compound & case & method & remark & reaction energy (each species adsorbed separately) [eV] \\
\hline
reaction Sc(Cp)* → Sc(cyclo[CCHCHCHCH])* + H* on Al/Sc-terminated Al3Sc(111) precovered with 6.9 Sc per nm² & lateral cell area: 1.16 nm² & optB88-vdW//rev-vdW-DF2 & this method puts whole depositions too far uphill; the program warned about an electronic state & -0.90 \\